{"compound": "tetragonal CaMg5Sc4", "space_group": "#123", "system": "neutral Mg vacancy (V_Mg) (site 3 of 3), simulation box of 40 atoms", "method": "DFT (r2SCAN)", "near-Fermi-level density of states (DOS, window half-width ≈ 0.4 eV) [states/eV per atom]": 1.024}
{"compound": "Pd5CuIn2", "space_group": "Pbam", "method": "SG4", "near-Fermi-level density of states (DOS, window half-width ≈ 0.4 eV) [states/eV per atom]": 0.435}
{"compound": "tetragonal Co2HfSi2", "space_group": "#139", "system": "substitutional Cu impurity at the Si site (Cu_Si), site fraction 1/10", "method": "hybrid DFT (HSE06)", "near-Fermi-level density of states (DOS, window half-width ≈ 0.4 eV) [states/eV per atom]": 0.301}
{"compound": "Sc3InO2", "space_group": "Pmmn", "system": "neutral Sc interstitial, 24-atom cell", "method": "r2SCAN+rVV10", "near-Fermi-level density of states (DOS, window half-width ≈ 0.4 eV) [states/eV per atom]": 0.543}
{"compound": "orthorhombic Sn4Zn4Te3Se5", "space_group": "#35", "method": "rev-vdW-DF2", "remark": "doubtful", "near-Fermi-level density of states (DOS, window half-width ≈ 0.4 eV) [states/eV per atom]": 0.137}
{"compound": "monoclinic Ta6NbN7", "space_group": "#6", "method": "MS-B86bl", "near-Fermi-level density of states (DOS, window half-width ≈ 0.4 eV) [states/eV per atom]": 0.058}
{"compound": "monoclinic CaNi4Al8", "space_group": "#12", "method": "optB88-vdW", "near-Fermi-level density of states (DOS, window half-width ≈ 0.4 eV) [states/eV per atom]": 0.342}
{"compound": "tetragonal Mg14InSn", "space_group": "#123", "method": "DFT (LDA)", "near-Fermi-level density of states (DOS, window half-width ≈ 0.4 eV) [states/eV per atom]": 0.417}
{"compound": "D03 Fe3Ga", "system": "substitutional Mo impurity at the Ga site (Mo_Ga), site fraction 1/8", "method": "rMS-RPBEl", "remark": "doubtful", "near-Fermi-level density of states (DOS, window half-width ≈ 0.4 eV) [states/eV per atom]": 0.819, "spin polarization near the Fermi level [%]": -44.82, "net spin magnetization integrated over the cell [Bohr magnetons]": 56.45, "largest local spin magnetic moment μ_spin [Bohr magnetons]": 2.595}
{"compound": "cubic Hf2RuRh", "space_group": "#225", "system": "neutral Ru vacancy (V_Ru), simulation box of 32 atoms", "method": "hybrid DFT (HSE06)", "near-Fermi-level density of states (DOS, window half-width ≈ 0.4 eV) [states/eV per atom]": 0.598}
{"compound": "orthorhombic Sr2Zn4In3Ge", "space_group": "#21", "system": "substitutional Tl impurity at the In site (Tl_In) (4-fold site), site fraction 1/9", "method": "DFT-PBEsol", "near-Fermi-level density of states (DOS, window half-width ≈ 0.4 eV) [states/eV per atom]": 0.380}
{"compound": "Ti2CGe MAX phase", "space_group": "#194", "system": "neutral C self-interstitial (C_i), simulation box of 32 atoms", "method": "LAK", "near-Fermi-level density of states (DOS, window half-width ≈ 0.4 eV) [states/eV per atom]": 0.373}
{"compound": "trigonal SnSb11", "space_group": "#156", "system": "substitutional Ga impurity at the Sn site (Ga_Sn), site fraction 1/4", "method": "DFT (r2SCAN)", "near-Fermi-level density of states (DOS, window half-width ≈ 0.4 eV) [states/eV per atom]": 0.236}
{"compound": "tetragonal Ca3Cu2O4Br2", "space_group": "#139", "system": "substitutional Cl impurity at the Br site (Cl_Br), Cl doping level: 25%", "method": "PBEsol+D3(BJ)", "near-Fermi-level density of states (DOS, window half-width ≈ 0.4 eV) [states/eV per atom]": 0.149}
{"compound": "rhombohedral Hf2Ta2WC5", "space_group": "#166", "method": "DFT-PBEsol", "near-Fermi-level density of states (DOS, window half-width ≈ 0.4 eV) [states/eV per atom]": 0.295}
{"compound": "hexagonal HfTiPd4Al2", "space_group": "#187", "system": "substitutional Ge impurity at the Al site (Ge_Al), site fraction 1/8", "method": "hybrid DFT (HSE06)", "near-Fermi-level density of states (DOS, window half-width ≈ 0.4 eV) [states/eV per atom]": 0.410}